Simulation summary

Formula & System & Method & Remark & Result \\
\hline
free-standing Hf0.5Zr0.5O2 slab (parent phase: polar orthorhombic Pca21, orientation: (101), cation layers: 8) & spontaneous polarization along c, Hf/Zr/Hf/Zr plane sequence, top and bottom surfaces each with 4 H2O added per 37 Å² & one-shot HSE06 on r2SCAN+rVV10 orbitals and geometries & not checked against measurements; the lowest empty level may be a vacuum state; it may have no barrier to the lower form; some molecules are loosely bound and turn easily; sensitive to the arrangement of H; only metastable; the k-mesh can miss a band edge & electron affinity (polarization's positive face) 0.56 eV; electron affinity (polarization's negative face) 2.80 eV; calculated band gap (counting any surface states) 3.96 eV \\
antipolar o-HfO2 (100) film (Pbca, freestanding, 6 cation layers thick) & indexed with a = 10.0 Å, b = 5.2 Å, c = 5.0 Å, coverage of 2 NH3 per 26 Å² on each surface & r2SCAN+rVV10 & not checked against measurements; the lowest empty level may be a vacuum state; sensitive to the arrangement of H; the k-mesh can miss a band edge & electron affinity (mean of both faces) 0.54 eV; calculated band gap (counting any surface states) 4.31 eV \\
unsupported 8-cation-layer ZrO2 (110) slab cleaved from the monoclinic P21/c phase & oxygen replaced with nitrogen on both faces, 1 × (3 out, 2 in) per face per 39 Å² cell & one-shot HSE06 on r2SCAN+rVV10 orbitals and geometries & not checked against measurements; the k-mesh can miss a band edge & electron affinity (from the bulk band edge, mean of both faces) 1.31 eV \\
substrate-free brookite-type TiO2 film ((001) orientation, 4 cation layers) & clean slab, indexed to a 9.2 × 5.4 × 5.1 Å bulk cell & HSE06 on r2SCAN+rVV10 geometries & not checked against measurements; the k-mesh can miss a band edge & electron affinity (from the bulk band edge, mean of both faces) 4.29 eV \\